crystal & space group & case & theory & remark & result \\
\hline
Ba3(BO3)As & P63/mmc & O vacancy & r2SCAN with HSE06 band edges & further charges may be stable & zero phonon line (electron capture at charge +1) 1.46 eV; relaxation energy (electron capture at charge +1) 0.74 eV; mean phonon energy (electron capture at charge +1) 69 meV; lower bound on the Huang Rhys factor (electron capture at charge +1) 10.7; classical barrier to nonradiative capture (electron capture at charge +1) 0.17 eV; emission peak if radiative (electron capture at charge +1) 0.72 eV \\
anatase (titania) & - & O_i & DD-RSH-CAM & further charges may be stable & zero phonon line (electron capture at charge +3) 3.15 eV; relaxation energy (electron capture at charge +3) 1.42 eV; mean phonon energy (electron capture at charge +3) 102 meV; lower bound on the Huang Rhys factor (electron capture at charge +3) 14.0; classical barrier to nonradiative capture (electron capture at charge +3) 0.52 eV; emission peak if radiative (electron capture at charge +3) 1.72 eV \\